{"compound": "dehydrated amorphous SiO2 with strained, exposed Si sites and 1.4 free OH/nm²", "system": "N atom (bonded to 2 C and Ta, and to Si of the surface; one of 2 alike) of intact adsorbed Ta(NMe2)5, coverage 0.69 × 10¹⁴ cm⁻²", "method": "HSE06 ΔSCF on r2SCAN+rVV10 geometries", "remark": "its lab check passed, but had no case like this; one small patch, and a learned potential made the glass; the surface is metastable, as it has a lower form; at best metastable, as a reacted form is lower", "E_B(N 1s) (adsorbate-free surface E_vac = 0, calibrated to one experimental line) [eV]": 404.56}
{"compound": "rock-salt MgO with 2 Sc for Mg and 1 Mg vacancy in 16 formula units", "system": "lowest arrangement found, stress-free, space group Fmm2, pseudocubic axes a ≤ b ≤ c", "method": "LDA", "remark": "not checked against measurements", "lattice parameter a [Å]": 4.186, "b [Å]": 4.186, "c-axis lattice constant [Å]": 4.215, "V_cell/Z [Å³]": 18.47, "greatest deviation of any interaxial angle from 90° [deg]": 0.1}
{"compound": "CH2CO adsorbed on Rh(100)", "method": "r2SCAN+rVV10//rev-vdW-DF2", "remark": "the same calculation in rev-vdW-DF2 missed its lab check", "energy of adsorption (negative = exothermic) [eV]": -2.63, "formation energy w.r.t. CH4(g) + H2O(g) + H2(g) [eV]": 1.66}
{"compound": "oxygen vacancy in amorphous In–Sn–Zn–O (In:Sn:Zn = 4:1:1)", "system": "site mean, E_F set to the CBM, μ = ½E(O2)", "method": "HSE06 (relaxed in HSE06)", "remark": "a learned potential made the glass; not checked against measurements; some of its traps are shallow in r2SCAN, and may ionise in a larger cell; at some sites another trap is over 1 eV lower", "defect formation energy E^f[X^q] for q = 0 [eV]": 3.19}
{"compound": "a-InGaO (In:Ga = 1:1)", "system": "O atom (bonded to 2 In and 1 Ga; 3.33 Å from the defect) at an O vacancy holding one H (charge -1; as H on metal; the missing O was bonded to 1 In and 3 Ga; nearest metals In at 1.5 Å, Ga at 1.7 Å, Ga at 2.1 Å, Ga at 2.7 Å and Ga at 3.0 Å)", "method": "r²SCAN", "remark": "not checked against measurements; a learned potential made the glass; metals trap two of the electrons, and in HSE06 such forms are almost never as stable as charge +1; includes a lasting rearrangement of the glass; without the cell's charged background, about 0.2 eV higher per unit of positive charge; with the core hole its sign may differ", "initial-state O 1s core-level shift (CLS) from the mean O binding energy in the defect-free film [eV]": 0.07, "initial-state O 1s core-level binding energy shift relative to the same atom in the defect-free structure [eV]": -0.07}
{"compound": "C dangling bond back-bonded to three Si atoms near the interface of SiO2 on the polar (0001) and (000-1) faces of 4H-SiC", "system": "0.8 Å into the 4H-SiC from interface 2, the C face, (000-1), of 4H-SiC against SiO2, total charge 0, reaction: C• + H2S → C-SH + H", "method": "r2SCAN+rVV10 + transition-state theory with a kT/h prefactor", "remark": "one path at one site in one model; the bonds that change differ from those named; not checked against measurements", "log10 of the zero-point-energy-corrected forward reaction frequency in Hz (s⁻¹) at 125 °C": -13.1, "log10 of the zero-point-energy-corrected forward reaction frequency in Hz (s⁻¹) at 400 °C": -2.2}
{"compound": "product complex (PC) for the ligand exchange CoCl2(g) + Al(C2H5)3(g) → Co(C2H5)Cl(g) + Al(C2H5)2Cl(g)", "system": "spin quartet", "method": "ωB97X-D3(BJ)", "entropy relative to the separated reactants at 298 K and 1 bar [J/(mol K)]": -162.3, "d(Cl–Al) of the additional bond between the reactants [Å]": 2.30, "Mayer bond order (MBO) of the additional Cl–Al bond linking the reactants": 0.60, "net charge of the first reactant fragment from Hirshfeld population analysis [e]": 0.10, "α minus β electron population on the first reactant's atoms": 2.79}
{"compound": "InAl3As4", "space_group": "P-43m", "system": "Mo on In's site, an ordered alloy", "method": "HSE06", "PL FWHM (300 K, electron capture, initial charge +1) [eV]": 0.25}
{"compound": "HfZrO4", "space_group": "Pc", "system": "La on Zr's site next to Sr on Hf's site, polar orthorhombic phase, Hf and Zr in alternate (001) planes, charge 0, spin 1/2, about C1 symmetry, nucleus: O with 2 Zr at 2.06 to 2.13 Å and 1 Hf at 2.15 Å, 2.75 Å from the atom with the most spin", "method": "HSE06", "remark": "the defect's images may have set the spin's place", "site-projected net spin of p character (PAW sphere) [electrons]": 0.021}
{"compound": "SiO2-on-Si3N4 structure", "system": "N atom (bonded to 3 Si at 1.85 to 1.87 Å and 1 Se at 1.93 Å; bonded to the added Se; 3.4 Å into the amorphous Si3N4 from the interface) at an N dangling bond (backed by two Si) with Se in place of the N (charge +2; 5.3 Å into the amorphous Si3N4 from the interface) in a stack", "method": "HSE06 ΔSCF", "remark": "atoms' shifts narrowly missed their lab check; one small model of the interface", "N 1s binding energy shift relative to the average inside the defect-free amorphous Si3N4 [eV]": 2.41}
{"compound": "Mo (molybdenum)", "space_group": "Im-3m, #229", "system": "randomly placed F atoms on Mo sites, 12.0 defects per 100 lattice sites, static lattice, directionally averaged", "method": "LDA + Kubo-Greenwood on PBEsol geometries", "remark": "the lattice partly rebuilt itself on relaxing", "residual (zero-temperature) resistivity [uOhm cm]": 84.4, "residual resistivity per unit defect concentration [μΩ cm per % of sites]": 7.0}
{"compound": "gaseous AlH(NCO)", "system": "name: hydrido(isocyanato)aluminium", "method": "binary-encounter-Bethe (BEB) theory on Hartree-Fock orbitals with an ωB97M-V threshold", "remark": "this method missed its lab check", "maximum total ionisation cross section by electron impact [Å²]": 7.51}
{"compound": "fluorinated (001)-oriented m-HfO2 slab with 7.6 bridge-bonded F atoms per nm²", "system": "C atom (bonded to H and 2 O) of intact adsorbed HCOOH, coverage 0.95 × 10¹⁴ cm⁻²", "method": "r2SCAN on r2SCAN+rVV10 geometries", "remark": "one of several forms of this termination; the surface is metastable, as it has a lower form; less sure, as electrons probably drifted into a level that the hole pulls down", "QTAIM charge of C in the presence of the core hole, including the hole's charge [e]": 0.56, "Bader electron gain ΔN of the adsorbate in response to core ionization (overestimates the transferred charge)": 0.22}
{"compound": "ordered Mg0.5Zn0.5Se", "space_group": "P-4m2, #115", "system": "Sb(Mg) defect, ordered phase of the alloy", "method": "HSE06", "remark": "the host's gap may be too narrow", "ε(+2/+1) − E_v [eV]": 0.67, "E_c − ε(+2/+1) [eV]": 2.28, "ε(+1/0) − E_v [eV]": 2.11, "E_c − ε(+1/0) [eV]": 0.83, "ε(0/−1) − E_v [eV]": 2.71, "E_c − ε(0/−1) [eV]": 0.24}
{"compound": "DB_Si (Ge2O back-bond configuration) near the Si0.75Ge0.25(001)/SiO2/HfO2 interface (Si0.75Ge0.25 at the in-plane lattice constant of Si)", "system": "0.4 Å into the Si0.75Ge0.25 from interface 4, the lower (001) face of Si0.75Ge0.25 against SiO2, total charge 0, reaction: Si• + H2 → Si-H + H", "method": "HISS", "remark": "one path at one site in one model; the same calculation in HSE06 missed its lab check", "reaction energy ΔE_r with non-interacting reactants and non-interacting products [eV]": 0.81}
{"compound": "otherwise H-covered AlN(0001)", "system": "reaction GaCl(g) + NH2* → NH(GaHCl)* (insertion in a surface bond) at a surface Al atom, H on three top atoms in four, a neighbouring Al bears H, 1.00 nm² cell", "method": "r2SCAN+rVV10", "remark": "not checked against measurements; other bonds change too; the surface rearranged as it relaxed", "reaction energy relative to the separated reactants [eV]": -1.91}
{"compound": "cluster of 3 indium atoms on a bare (10-10)-oriented wurtzite ZnO substrate", "system": "most stable structure that is 3D or stands on the surface", "method": "r2SCAN+rVV10", "minimum In–In distance within the cluster [Å]": 2.97, "shortest bond length to surface O [Å]": 2.22, "sum of the Bader charges of the cluster atoms [e]": 0.76, "Hirshfeld-partitioned net spin moment on the supported cluster [Bohr magnetons]": 0.8, "adhesion energy of the cluster to the support, without cluster relaxation energy (positive = attractive) [eV]": 3.05}
{"compound": "tetragonal (P42/nmc) Hf0.5Zr0.5O2 with Sn on 6.25% of the cation sites", "system": "clamped to the polar phase's (111) plane at +2% biaxial strain, in its own lowest orientation, one quasi-random Hf15Zr15Sn2O64 cell", "method": "LDA", "remark": "the same calculation in r2SCAN+rVV10 missed its lab check; the tetragonal cell is distorted, and is tetragonal only on average", "total energy difference with respect to the Pca2_1 ferroelectric film [meV per formula unit]": 21.0}
{"compound": "adsorbate-free Ge(100) with buckled Ge-Ge dimers in a p(2×2) arrangement", "system": "N atom (in C2H6N; bonded to 2 C, and to Ge of the surface) of reacted Ta(NMe2)5 (split into C8H24N4Ta (on Ge) and C2H6N (on Ge)), coverage 0.78 × 10¹⁴ cm⁻²", "method": "HSE06 ΔSCF on r2SCAN+rVV10 geometries", "remark": "not checked against measurements; other products may be lower", "N 1s BE shift, ref. N bonded to 2 C and Ta in gaseous Ta(NMe2)5, averaged over 5 such atoms [eV]": -0.46}
{"compound": "gaseous CoCp(thf)", "system": "name: (cyclopentadienyl)(tetrahydrofuran)cobalt", "method": "binary-encounter-Bethe (BEB) theory on G0W0 levels//ωB97X-D3(BJ)", "remark": "not checked against measurements", "maximum total ionisation cross section by electron impact [Å²]": 31.1, "electron energy at the ionization cross section maximum [eV]": 78}
{"compound": "Pt(111)/wz-Al0.67Sc0.33N(0001)/Pt(111) heterostructure under short-circuit conditions", "system": "8 cation planes thick, ordered alloy with zigzag chains of the rarer cation, fcc Pt strained to fit the film, single domain, with In in place of all the outermost cations at its top interface, polarized away from the top interface", "method": "spin-polarized r2SCAN+rVV10 on geometries relaxed without spin", "remark": "the same calculation in HSE06 missed its lab check; an interface reacted", "E_C − E_F at the interface that the polarisation points away from [eV]": 2.52, "electron Schottky barrier height with polarization pointing toward the interface [eV]": 2.05, "hole Schottky barrier height with polarization pointing away from the interface [eV]": 0.65, "hole SBH at the interface on the head side of the polarization vector [eV]": 1.12}
{"compound": "bare TiN(100)", "system": "surface Ti atom (bonded to 5 N, and to N of the adsorbate; 0.1 Å above the adsorbate-free surface's top heavy atom; one of 4 alike) beside the adsorbed product of the step Hf(NMe2)3* → Hf(NMe2)2* + NMe2* (earlier: Hf(NMe2)4 dissociates at its bond to NMe2), coverage 0.86 per nm²", "method": "r2SCAN ΔSCF on r2SCAN+rVV10 geometries", "remark": "its lab check passed, but had no case like this; the program warned about the relaxation's electronic state; the product may have lower forms", "Ti 2p3/2 CLS relative to the substrate component [eV]": 0.13, "initial-state component of the Ti 2p3/2 binding energy shift with respect to the substrate line [eV]": 0.19, "core-hole screening contribution to the Ti 2p3/2 BE shift relative to the substrate signal [eV]": -0.06}
{"compound": "Ga2O3 (amorphous)", "system": "Ga atom (neighbours O at 1.82, 1.84 and 1.87 Å; H at 1.53 Å; nearest metal Ga at 3.05 Å; 1.53 Å from the defect) at an O vacancy holding one H (charge -1; as H on metal; the missing O was bonded to 3 Ga; nearest metals Ga at 1.9 Å, Ga at 1.9 Å, Ga at 2.0 Å, Ga at 2.6 Å and Ga at 3.2 Å)", "method": "HSE06 on r2SCAN geometries", "remark": "such values missed their lab check; a learned potential made the glass; metals trap two of the electrons", "⁷¹Ga C_Q [MHz]": -24.0, "asymmetry η_Q of the quadrupole coupling tensor": 0.49}
{"compound": "ZrSi2 (zirconium disilicide)", "space_group": "Cmcm, #63", "system": "vacancy-mediated migration of Re, on Zr's site, paired with a Zr vacancy, axes c < a < b, rich limits from the pure elements or spontaneous vacancy formation, competing phases ignored", "method": "r²SCAN", "remark": "this method missed its lab check; an upper bound; diffusion in real samples may be far faster", "E_a for diffusion, equilibrium c_v, Zr-rich [eV]": 6.78, "E_a for diffusion, equilibrium c_v, Si-rich [eV]": 5.20}
{"compound": "interstitial N near the interface of amorphous HfO2 on amorphous InGaZn4O7", "system": "0.6 Å into the amorphous HfO2 from interface 2, bonded to 3 O at charge +5, bonded to 1 Hf + 1 In + 1 O + 1 Zn at charge -1", "method": "r²SCAN", "remark": "one site in one model; shallow levels aren't counted; includes a wider rearrangement of the stack; its depth differs with its charge", "q(E_F = E_VBM), a-InGaZn4O7 [e]": 5, "stable charge state at the CBM of amorphous InGaZn4O7 [e]": 2}
{"compound": "reaction Ru(EtCp)2(g) + 1/2 [Al(N(CH3)2)3]2(g) → RuAl(s) + 2 cyclo[C(CHCH3)CHCHCHCH](g) + 3 CH3NCH2(g) + 5/2 H2(g)", "method": "r2SCAN+rVV10//rev-vdW-DF2", "remark": "this method missed its lab check, putting depositions too far uphill", "ΔE_rxn (electronic) [eV]": 7.24, "free energy change of the reaction at 200 °C, 1 bar of each gas [eV]": 1.76, "free energy change of the reaction at 300 °C, 1 bar of each gas [eV]": 0.80, "free energy change of the reaction at 400 °C, 1 bar of each gas [eV]": -0.16}
{"compound": "fluorinated rutile GeO2(110), with 5.6 terminal F and 5.6 bridging F per nm², after adsorbing 7.5 HF per nm²", "system": "removal of one surface atom as H2O(g), 1.07 nm² cell", "method": "rev-vdW-DF2//r2SCAN+rVV10", "remark": "not checked against measurements; a rebuilt layer, which a real surface needn't reach; an upper bound; sensitive to the slab's thickness", "removal energy at the easiest site found, with any ligands taken from the surface [eV]": 1.48}
{"compound": "amorphous oxide with a metal composition of In:Ga:Zn = 1:2:1", "system": "Ga atom (bonded to 4 O; to 5 O without the defect; 2.36 Å from the defect) at interstitial H (charge -1; as a hydroxyl; nearest metals Ga at 2.4 Å, Ga at 2.4 Å, In at 2.8 Å, Ga at 2.9 Å and Ga at 3.0 Å)", "method": "r²SCAN", "remark": "not checked against measurements; a learned potential made the glass; it may ionize in a larger cell; metals trap two of the electrons, and in HSE06 such forms are almost never as stable as charge +1; includes a lasting rearrangement of the glass; without the cell's charged background, about 0.2 eV higher per unit of positive charge; with the core hole its sign may differ", "initial-state Ga 1s core-level shift (CLS) from the mean Ga binding energy in the defect-free film [eV]": 0.32, "initial-state Ga 1s core-level binding energy shift relative to the same atom in the defect-free structure [eV]": 0.37}
{"compound": "Si4O5N2 on (001) silicon", "system": "Si dangling bond (backed by two N and one O) with added OH (charge 0; 4.2 Å into the amorphous Si4O5N2 from the interface; nearest its centre are O at 0.5 Å, H at 1.0 Å and Si at 1.3 Å) in a stack", "method": "PBEsol on HSE06 geometries", "remark": "atoms' shifts narrowly missed their lab check; one small model of the interface", "defect-induced initial-state N 1s core-level shift for one atom 2.8 Å from the defect center [eV]": -0.14, "defect-induced initial-state Si 2p core-level shift for one atom 2.9 Å from the defect center [eV]": 0.03, "initial-state Si 2p core-level shift (CLS) in binding energy due to the defect for a single atom at 3.2 Å from its centre (lower in value of 2 inequivalent sites there) [eV]": 0.03, "defect-induced Si 2p core-level binding energy shift (initial-state approximation, single atom at 3.2 Å from the defect centre, higher-valued of 2 groups there) [eV]": 0.13, "defect-induced initial-state O 1s core-level shift for one atom 3.3 Å from the defect center [eV]": 0.07, "defect-induced initial-state N 1s core-level shift for one atom 3.3 Å from the defect center [eV]": -0.13}
{"compound": "B diffusion along the coincidence interface of Rh(111) with Si-terminated 3C-SiC(111)", "system": "matched at 4:3 surface cells, rotated by 30°, SiC strained by 0.7% and 0.7%", "method": "r²SCAN", "remark": "this method missed its lab check; an idealized interface", "substitutional boron energy relative to the most stable boron state there [eV]": 1.08, "ΔE(B_i) relative to the most stable B state there [eV]": 0.00}
{"compound": "amorphous Ga-Zn oxide (Ga:Zn = 5:1)", "system": "Zn atom (bonded to 5 O; 3.65 Å from the defect) at an O vacancy with one H 2.1 Å away (charge -1; as H on metal; the missing O was bonded to 3 Ga; the metals nearest to the vacant site are Ga at 1.5 Å, Ga at 1.7 Å, Ga at 2.5 Å, Ga at 3.5 Å and Zn at 3.5 Å)", "method": "r²SCAN", "remark": "such values missed their lab check; a learned potential made the glass; metals trap two of the electrons; the sign means little, as η is near 1", "zinc-67 quadrupolar coupling C_Q [MHz]": -20.9, "asymmetry η_Q of the quadrupole coupling tensor": 0.90}
{"compound": "amorphous oxide with a metal composition of In:Ga:Zn = 3:1:2", "system": "O atom (neighbours Ga at 1.86 Å (which has 4 O), In at 2.08 Å (6 O), In at 2.20 Å (6 O); 2.85 Å from the defect) at an O vacancy holding one H (charge -1; as H on metal; the missing O was bonded to 1 In, 1 Ga and 2 Zn; nearest metals Ga at 2.0 Å, Zn at 2.1 Å, Zn at 2.1 Å, In at 2.5 Å and Ga at 3.3 Å)", "method": "HSE06 ΔSCF on r2SCAN geometries", "remark": "not checked against measurements; a learned potential made the glass; it may ionize in a larger cell; metals trap two of the electrons, and in HSE06 such forms are almost never as stable as charge +1; without the cell's charged background, about 0.2 eV higher per unit of positive charge", "O 1s XPS binding energy shift vs. the mean over O atoms in the defect-free film [eV]": -0.28}